| compound | system | functional | distance from central P to ligand F [angstrom] | P–Cl interatomic distance [angstrom] | Cl–P–F angle [degrees] | F–P–F angle [degrees] |
|---|---|---|---|---|---|---|
| gaseous PF2Cl | name: chlorodifluorophosphine | ωB97X-D3(BJ) | 1.579 | 2.040 | 99 | 98 |